DFT results

Within DFT (PBEsol), Co2CuSn4 (C2/m) is found to have a ΔEf of 0.14 eV per atom.